Task: estimate the HSE result for CuBO2 (I-42d).
Answer: enthalpy of formation -1.59 eV/atom

Task: estimate the r²SCAN+U result for NiTeO4 (I41md).
Answer: bulk modulus B0 175 GPa

Task: estimate the r²SCAN+U result for Fe4Si5O44P11 (P1).
Answer: volume per atom 12.4 Å^3/atom

Q: What does r²SCAN give for the (101) facet of Mo4NH2 (Pbam)?
A: The surface energy σ is 2.27 J m⁻².

Q: What does r²SCAN give for Ga3TiSi2 (Pmma)?
A: The volume per atom is 17.1 Å^3/atom.

Task: estimate the r²SCAN+rVV10 result for Pt2MnAsF3 (Imma) (remark: the magnetic order is undecided).
Answer: site magnetic moment (max.) 3.74 μB, μ0M 0.43 T, Fermi-level spin polarization magnitude 27 % and ferromagnetic stabilization energy relative to the lowest competing magnetic order 0.0 meV per magnetic atom

Q: What does r²SCAN+rVV10 give for VCrLiSe4 (Imma)?
A: The site magnetic moment (max.) is 2.92 μB, the μ0M is 0.33 T, the Fermi-level spin polarization magnitude is 81 % and the ferromagnetic stabilization energy relative to the lowest competing magnetic order is 37 meV per magnetic atom.

Q: What does r²SCAN give for VN (P63/mmc) (no spin)?
A: The bulk modulus B0 is 344 GPa.
In the lab, VN (B1, Fm-3m) shows a bulk modulus of 268 GPa (film on MgO substrate).

Task: estimate the r²SCAN+rVV10 result for Sn3O5 (P21/c).
Answer: density 6.60 g/cc, energy above the lowest-energy combination of other phases 13 meV/atom and crystal binding energy relative to isolated atoms 4.90 eV/atom

Q: What does PBEsol+DMFT at 600 K with a fixed double counting give for Nb2AlC MAX phase (P63/mmc)?
A: The DMFT magnetic-ion character of the band-edge states (lesser of the two edge values, 0 if there is no gap or a broad band defines it) is 0.00 %.

Task: estimate the r²SCAN+rVV10 result for WHf2O7 (P21/c).
Answer: calculated band gap 3.07 eV

Q: What does r²SCAN+rVV10 give for Hf3MnTe4 (P-3m1) (no spin)?
A: The volume per atom is 26.9 Å^3/atom.

Task: estimate the r²SCAN+rVV10 result for the (100) facet of TaBiCl8 (Pnma).
Answer: surface energy σ 0.09 J m⁻²

Task: estimate the r²SCAN result for Li2O (Fddd).
Answer: enthalpy of formation -1.64 eV/atom
Experimentally, Li2O (Fm-3m) has a formation enthalpy of -596 kJ/mol (298 K).

Q: What does r²SCAN give for Co6B (P4/nbm)?
A: The density is 8.72 g/cc, the energy above the lowest-energy combination of other phases is 33 meV/atom, the crystal binding energy relative to isolated atoms is 4.98 eV/atom and the D(EF) is 0.60 per eV per atom.

Task: estimate the r²SCAN0 result for rock-salt KF.
Answer: total magnetic moment per atom 0.00 μB/atom

Task: estimate the r²SCAN result for the (101) surface of Cs4Au4InBi (I-4).
Answer: surface energy σ 0.19 J m⁻²

Task: estimate the the RPA on a second structure type (on r²SCAN's orbitals) result for wurtzite MgTe.
Answer: RPA total energy of the NaCl-type polymorph relative to this structure 50 meV/atom

Task: estimate the r²SCAN result for LaBaGe3 (I-42d).
Answer: density 5.65 g/cc, energy above the lowest-energy combination of other phases 44 meV/atom, crystal binding energy relative to isolated atoms 4.25 eV/atom and D(EF) 0.34 per eV per atom

Q: What does r²SCAN+rVV10 give for AcSbS3 (Pna21)?
A: The calculated smallest valence-to-conduction band separation at the same k-point is 0.38 eV.

Q: What does r²SCAN+rVV10 give for ZrCr2ZnSe6 (P2/m)?
A: The enthalpy of formation is -1.06 eV/atom.

Q: What does HSE give for LiZr2N3 (P-3m1)?
A: The volume per atom is 11.7 Å^3/atom.

Task: estimate the r²SCAN result for In5Ge3 (P-3).
Answer: total magnetic moment per atom 0.00 μB/atom

Q: What does r²SCAN give for Ni5Tc3Ti8 (Pm-3m)?
A: The bulk modulus B0 is 182 GPa.